Computed values

r2SCAN+rVV10 predicts that CaCuZnP2 (#10) has an E_form of -0.68 eV atom⁻¹.

r2SCAN predicts that RbCaTaO4 (#148) has a net spin moment of 0.00 μB per atom.

r2SCAN with independent particles and G0W0's gap gives Ba8HfSn7O24 (#139) (gap: G0W0, wavelength: 589, thickness: 500) an α(589 nm) of 0.00 per μm.

r2SCAN gives BaPd2P4 (#139) a solar-weighted absorptance of a planar surface of 57 %, a plasmonic quality factor −ε_1/ε_2 at 532 nm of 0.00, a reflectance (532 nm) of 37 % and a light transmittance τ_v of a layer of thickness 10 nm under daylight illumination of 40 %.

optB86b-vdW predicts that rhombohedral Sb (R-3m) has an E_form of 0.00 eV atom⁻¹. Measurements on Sb (amorphous, IV, explosive) find a formation enthalpy of 2.54 kcal/mol, or 0.11 eV/atom (298 K, relative to crystalline Sb III).

r2SCAN+rVV10, averaged at 300 K predicts that Sn4Se3I2 (#164) has an average effective mass of holes of 0.12 m₀.

r2SCAN+rVV10 predicts that ordered Na0.5Li0.5N3 (#12) has a shear modulus G of 13 GPa and an elastic modulus of 34.8 GPa.

r2SCAN+rVV10 predicts that KMo2TcTe3 (P21/m) (remark: the magnetic order is undecided) has a net spin moment of 0.03 μB per atom.

r2SCAN gives Rb2UTiO6 (#99) a high-frequency dielectric constant ε_∞ of 4.90, a lowest zone-centre optical mode frequency of 104 cm-1, a top of the phonon spectrum at Γ with the LO–TO correction applied of 857 cm-1, a lowest polar phonon frequency of 104 cm-1 and a static birefringence of 1.51.

isotropic Eliashberg theory in r2SCAN predicts that pyrite-type CuSe2 has a r2SCAN-based critical temperature within the isotropic Migdal–Eliashberg formalism of 2.0 K. As measured, it has a superconducting temperature of 2.4 K (pyrite, synthesized under high pressure).

r2SCAN+rVV10 gives CsBiTi2O6 (P4/mmm) an atomic volume of 15.7 Å³/atom.

r2SCAN+rVV10 gives Li4Ag2PbSi (R-3m) an E_form of -0.24 eV atom⁻¹.

linear response in PBEsol predicts that Ti4In2CN (P-3m1) has an electron-phonon coupling parameter λ_el-ph of 0.27.

r2SCAN+rVV10 predicts that K3SbO3 (#160) has an E_form of -1.55 eV atom⁻¹.

r2SCAN gives RaC4O4 (I41/a) a static dielectric constant of 8.3.

r2SCAN gives RaNi2Ge (#194) a 300 K resistivity of 8-nm-wide square nanowires calculated with the r²SCAN functional of 22.6 μΩ·cm.